DFT results

formula  space group  theory  result
Tl3YLa2Se6  C2/m  r2SCAN  mean distance from La to its 6 nearest neighbours 3.018 Å; mean distance from Y to its 6 nearest neighbours 2.902 Å
La4S4TeSe  C2/m  HSE06  mean distance from La to its 6 nearest neighbours 2.962 Å